Computed values

With r2SCAN, we obtain for a Ti atom (bonded to 1 H at 1.79 Å, 3 N at 2.06 to 2.12 Å and 1 O at 2.54 Å; bonded to the added H; in the electrode's outer plane that the polarization points away from) at interstitial H (1.8 Å into the orthorhombic Hf0.5Zr0.5O2 from the electrode's outer plane that the polarization points away from) in a stack of TiN(111)–Hf<sub>0.5</sub>Zr<sub>0.5</sub>O<sub>2</sub>–TiN(111) sandwich structure with Hf<sub>0.5</sub>Zr<sub>0.5</sub>O<sub>2</sub> in the orthorhombic phase (remark: one small model of the interface; the stack's own moments are left out) a ground-state QTAIM charge of Ti of 1.47 e.
Calculations on a Ti atom (bonded to 2 C at 2.08 to 2.09 Å, 1 O at 2.08 Å and 2 Al at 2.86 to 2.91 Å; bonded to the added O; 2.1 Å into the electrode from the electrode's other outer plane) at interstitial O (4.0 Å into the electrode from the electrode's outer plane) in a stack of metal-insulator-metal stack (amorphous HfO<sub>2</sub>, Ti<sub>3</sub>AlC(001) electrodes) with r2SCAN (remark: one small model of the interface; the stack's own moments are left out) yield a ground-state QTAIM charge of Ti of 1.38 e.
With r2SCAN, we obtain for a Ti atom (bonded to 5 N at 2.01 to 2.16 Å; 2.2 Å from the defect's centre; in the electrode's outer plane) at an O vacancy (2.2 Å into the amorphous HfO2 from the electrode's outer plane) in a stack of metal-insulator-metal stack (amorphous HfO<sub>2</sub>, TiN(001) electrodes) (remark: one small model of the interface; the stack has a lower, rebuilt form; includes a wider rearrangement of the stack; atoms move off their sites) a ground-state QTAIM charge of Ti of 1.72 e.
With r²SCAN on r²SCAN+rVV10 geometries, we obtain for a surface Ti atom (bonded to 5 O, and to Cl of the adsorbate; 0.8 Å below the adsorbate-free surface's top heavy atom) beside intact adsorbed Cl2 on clean (101) face of TiO<sub>2</sub> in the anatase structure (coverage 0.86 × 10¹⁴ cm⁻²) a ground-state QTAIM charge of Ti of 2.26 e and a final-state Bader charge of Ti, including the core-hole charge of 2.06 e.
Calculations on a surface Ti atom (bonded to H and 9 Ti; level with the adsorbate-free surface's top heavy atom; one of 2 alike) beside reacted EtSH (split into C2H5S (on Ti) and H (on Ti)) on adsorbate-free Ti(0001) (coverage 0.84 × 10¹⁴ cm⁻²) with r²SCAN on r²SCAN+rVV10 geometries (remark: other products may be lower) yield a ground-state QTAIM charge of Ti of 0.25 e and a final-state Bader charge of Ti, including the core-hole charge of -0.51 e.
With r²SCAN on r²SCAN+rVV10 geometries, we obtain for a Ti atom (bonded to 4 F, and to 2 O of the surface) of intact adsorbed TiF4 on surface-hydroxylated m-HfO<sub>2</sub>(-111) (2.3 OH_t and 2.3 OH_br per nm²) (coverage 0.76 × 10¹⁴ cm⁻²) a ground-state QTAIM charge of Ti of 2.43 e.
With r2SCAN, we obtain for Ti on W's site in amorphous W64B20N16 (mean over sites) (remark: a learned potential made the glass) a Bader charge on the Ti atom of 1.41 e, a Bader atomic volume of Ti of 9.0 Å³, a μ(Ti) of 0 Bohr magnetons and a distance from Ti to its nearest neighbor of 2.05 Å.
Calculations on a surface Ti atom (bonded to 7 Si, and to O of the adsorbate; 0.1 Å below the adsorbate-free surface's top heavy atom; one of 2 alike) beside reacted SO2 (split into 2 × O (on Si and Ti) and S (on Si and Ti)) on clean C54 TiSi<sub>2</sub>(001) surface (coverage 0.64 × 10¹⁴ cm⁻²) with r²SCAN on r²SCAN+rVV10 geometries (remark: the thin slab distorts; the surface is metastable, as it has a lower form; other products may be lower) yield a ground-state QTAIM charge of Ti of 1.28 e, a final-state Bader charge of Ti, including the core-hole charge of 0.89 e and a max–min spread in initial-state Ti 2p3/2 chemical shifts among like atoms of 0.17 eV.
Calculations on a surface Ti atom (bonded to H and 5 N; 0.1 Å below the adsorbate-free surface's top heavy atom; one of 2 alike) beside intact adsorbed SiH3Cl on clean (100) surface of TiN (coverage 0.86 × 10¹⁴ cm⁻²) with r²SCAN on r²SCAN+rVV10 geometries (remark: at best metastable, as a reacted form is lower) yield a ground-state QTAIM charge of Ti of 1.79 e and a final-state Bader charge of Ti, including the core-hole charge of 1.42 e.
Calculations on a hydrogen interstitial neighboring the oxygen vacancy in tetragonal SrTiO<sub>3</sub> in I4/mcm (charge +1, on the O site with 2 Ti at 1.96 Å and 4 Sr at 2.67 to 2.85 Å, atom: Ti with 5 O at 1.85 to 1.97 Å and 1 H at 2.04 Å, 2.0 Å from the defect) with r2SCAN (remark: the H fills the vacancy) yield a Ti Bader charge q (ground state) of 2.23 e and a Δq<sub>Bader</sub>(Ti) relative to the pristine bulk of -0.06 e.